compound & symmetry & functional & result \\
\hline
BaCu2(TeO3)2Cl2 & P21 & r2SCAN+U & Bader volume averaged over Ba sites 24.4 Å^3; Bader volume averaged over Cu sites 11.0 Å^3; Bader volume averaged over Te sites 18.8 Å^3; Bader volume averaged over Cl sites 29.0 Å^3; Bader volume averaged over O sites 14.5 Å^3 \\
C8H8F4I2N2 & P21/c & r2SCAN+rVV10 & electron effective mass 9.10 m_e \\
Hg3Ta2SO4F10 & Fdd2 & r2SCAN+rVV10 shifted to the HSE06 gap & optical absorption edge at 1 μm⁻¹ (direct transitions only) 3.66 eV; calculated energy difference ΔE (absorption onset minus band gap) 0.01 eV; optical absorption edge at 10 μm⁻¹ (direct transitions only) 3.68 eV; direct contribution to the absorption coefficient at 589 nm 0.00 per μm; ideal PCE at 0.5 μm absorber thickness (direct transitions only) 0.7 % \\
CuS2O7 & P-1 & r2SCAN+U & minimum S–O interatomic distance 1.43 Å; minimum Cu–O interatomic distance 1.95 Å \\
C2H2O4·2H2O & P21/c & r2SCAN+rVV10 & Bader volume averaged over C sites 4.3 Å^3; Bader volume averaged over H sites 1.5 Å^3; Bader volume averaged over O sites 16.1 Å^3 \\
CoCaAs2O7 & P21/c & r2SCAN+U & Co 3d orbital occupancy per atom 7.2; cobalt 3d band centre (filled states only, valence band top at zero) -2.29 eV; As 4s orbital occupancy per atom 0.5; arsenic 4s band centre (filled states only, valence band top at zero) -9.34 eV; As 4p orbital occupancy per atom 1.2; arsenic 4p band centre (filled states only, valence band top at zero) -5.45 eV \\
Pd2Sc2Ge3 & Cmcm & r2SCAN meta-GGA & EFG Vzz (Pd) -2.17 ×10²¹ V/m²; asymmetry parameter η of the Pd EFG tensor 0.41; modulus of the palladium nuclear quadrupole coupling e²Qq/h 34.6 MHz; highest pure quadrupole resonance frequency of palladium 10.1 MHz \\
GdCrIrO6 & P-31c & r2SCAN+U & density-of-states mass of conduction electrons 0.75 m_e; effective density of states at the conduction band edge at 300 K 1.6e+19 per cm³; energy separation to the next conduction band of the same spin 0.26 eV; absolute energy difference between the majority- and minority-spin conduction band edges 3.19 eV; hole mass 1.9 m_e; hole density-of-states effective mass 3.0 m_e \\
BaDy2S4 & Pnma & r2SCAN+rVV10 & electron effective mass 0.50 m_e \\
GaCo4Sc4 & C2/m & r2SCAN meta-GGA & resistivity × MFP, worst axis 38.6 ×10⁻¹⁶ Ω m² \\
NiHfAs2 & P4/nmm & HSE06 hybrid DFT & calculated VBM–CBM gap 0.0 eV \\
Ho2ZnS2O14Te2 & P-1 & r2SCAN meta-GGA & Ho 5d orbital occupancy per atom 1.1; holmium 5d band centre (filled states only, valence band top at zero) -3.62 eV; Zn 3d orbital occupancy per atom 9.9; zinc 3d band centre (filled states only, valence band top at zero) -3.97 eV; Te 5s orbital occupancy per atom 1.3; tellurium 5s band centre (filled states only, valence band top at zero) -7.77 eV \\
PtAg3 & P-6m2 & r2SCAN meta-GGA & enthalpy of formation 0.0 eV per atom \\
InCu4Ti3 & P4/mmm & r2SCAN meta-GGA & intensity reflection coefficient at 450 nm 40 %; intensity reflection coefficient at 550 nm 47 %; intensity reflection coefficient at 633 nm 51 %; intensity reflection coefficient at 650 nm 52 % \\
PdRb2P2 & Cmcm & r2SCAN+rVV10 & EFG Vzz (P) 4.28 ×10²¹ V/m²; asymmetry parameter η of the P EFG tensor 0.24 \\
Mo6BaS8 & R-3 & HSE06 hybrid DFT & hole effective mass along the heaviest direction 1.3 m_e; hole density-of-states effective mass 2.3 m_e; NV (300 K) 8.9e+19 per cm³ \\
Ba2Sr2Pt3 & C2/m & r2SCAN meta-GGA & density of states at the Fermi energy including spin-orbit interaction 0.39 per eV per atom \\
Cu2RhO6Se & C2/c & r2SCAN+U & resistivity × MFP, worst axis 115 ×10⁻¹⁶ Ω m²; spin polarization of the current -100 % \\
Li4Ca3Cr2N6 & C2/m & r2SCAN meta-GGA & V/N 12 Å3/atom \\
ZnWHf2 & P4/mmm & r2SCAN meta-GGA & density of states at the Fermi energy including spin-orbit interaction 0.74 per eV per atom; cohesive energy including spin-orbit coupling 5.37 eV per atom \\
Cs2La2CeO6 & C2/m & r2SCAN meta-GGA & minimum Ce–O interatomic distance 2.25 Å; minimum La–O interatomic distance 2.41 Å; minimum Cs–O interatomic distance 3.14 Å \\
Zn3La4Ge & P4/mmm & r2SCAN meta-GGA & CIELAB lightness 81; CIELAB a* -3; CIELAB b* 3; C* 4 \\
CoMn2O4 & P41 & r2SCAN+U & distance to the convex hull 32 meV/atom; crystallographic density Dx 5.13 g/cm3 \\
SnAl2Pt2RhY3 & Amm2 & r2SCAN meta-GGA & resistivity × MFP, worst axis 23.7 ×10⁻¹⁶ Ω m² \\